| Crystal | Space group | System | Method | Remark | Result |
|---|---|---|---|---|---|
| ordered Sn0.25Ge0.625Si0.125 | R3m, no. 160 | (0001) biaxial strain, ε_∥ = -3%, ε_⊥ = 0 | MACE-MPA-0 (machine-learned potential) | - | strain energy 20.31 meV per atom; half-trace of the in-plane stress tensor (compression negative) -4.532 GPa |
| Li2TaNbO6 | Amm2, no. 38 | (100) in-plane biaxial strain of +3% | GGA-PBE | - | strain energy 7.363 meV per atom; half-trace of the in-plane stress tensor (compression negative) 2.850 GPa |
| Ti4CdSnC2 | P-6m2 | +1.2% biaxial strain in the (0001) plane | PET-OMAD-S (machine-learned potential) | - | strain energy 3.399 meV per atom; half-trace of the in-plane stress tensor (compression negative) 3.084 GPa |
| A-type Lu2O3 | P-3m1, no. 164 | (0001) in-plane biaxial strain of +0.75% | LAK | - | strain energy 0.267 meV per atom; half-trace of the in-plane stress tensor (compression negative) 1.791 GPa |
| Y2ScInN4 | C2/m, no. 12 | (100) in-plane biaxial strain of +2% | PET-MAD-S 1.6 (machine-learned potential) | - | strain energy 12.23 meV per atom; half-trace of the in-plane stress tensor (compression negative) 7.148 GPa |
| Sb3AsSe3 | R3m, no. 160 | +2.4% [1-100] uniaxial strain | r²SCAN+rVV10 | - | strain energy 1.035 meV per atom; uniaxial stress (tension positive) 0.447 GPa |
| Fe2PtPdNi4 | Pmmm, no. 47 | (001) in-plane biaxial strain of +2% | PET-OMat-S (machine-learned potential) | - | strain energy 6.684 meV per atom; half-trace of the in-plane stress tensor (compression negative) 4.165 GPa |
| Sn2TiTaO6 | Pmm2, no. 25 | (001) in-plane biaxial strain of -1% | SevenNet-l3i5 (machine-learned potential) | - | strain energy 2.090 meV per atom; half-trace of the in-plane stress tensor (compression negative) -2.456 GPa |
| ZnAl6SnN8 | Pm, no. 6 | -1.5% [010] uniaxial strain | SevenNet-l3i5 (machine-learned potential) | - | strain energy 2.039 meV per atom; uniaxial stress (tension positive) -3.863 GPa |
| Co3Au | Pm-3m, no. 221 | +1.5% [111] uniaxial strain | EAM (force field) | - | strain energy 1.828 meV per atom; uniaxial stress (tension positive) 3.104 GPa |
| TiSiC2 | R3m | -0.8% uniaxial strain along [11-20] | MACE-MPA-0 (machine-learned potential) | - | strain energy 0.381 meV per atom; uniaxial stress (tension positive) -1.343 GPa |
| rock-salt AgCl | Fm-3m, no. 225 | shear strain of +3.38% between the [110] and [001] directions | r2SCAN meta-GGA | - | strain energy 0.422 meV per atom; shear stress 0.184 GPa |
| Y3TiO6 | P-62m | +2% biaxial strain in the (0001) plane | MACE-MPA-0 (machine-learned potential) | - | strain energy 5.163 meV per atom; half-trace of the in-plane stress tensor (compression negative) 2.270 GPa |
| Li2HfWO6 | C2, no. 5 | +0.8% [001] uniaxial strain | CHGNet 0.3.0 (machine-learned potential) | - | strain energy 0.191 meV per atom; uniaxial stress (tension positive) 0.610 GPa |
| Te | Pm-3m | +1% biaxial strain in the (001) plane | rSCAN | doubtful | strain energy 1.937 meV per atom |
| NbMoCo4 | F-43m, no. 216 | (001) in-plane biaxial strain of -2.4% | SevenNet-0 (machine-learned potential) | - | strain energy 10.61 meV per atom; half-trace of the in-plane stress tensor (compression negative) -5.803 GPa |